{"compound": "amorphous InGaZnO4 of low density (5.53 g/cm³)", "system": "Ga atom (neighbours O at 1.84, 1.86 and 1.89 Å; H at 1.65 Å; nearest metal Zn at 2.86 Å; 1.65 Å from the defect) at an O vacancy holding two H (charge 0; as two H on metals; the missing O was bonded to 1 In and 2 Ga; nearest metals Ga at 1.6 Å, In at 2.2 Å, Ga at 2.5 Å, Zn at 2.9 Å and Ga at 3.6 Å)", "method": "DFT (r2SCAN)", "remark": "not checked against measurements; a learned potential made the glass; with the core hole its sign may differ", "initial-state Ga 1s core-level binding energy shift relative to the Ga average in the defect-free film [eV]": 0.17, "change in the atom's initial-state Ga 1s binding energy on introducing the defect [eV]": 0.09}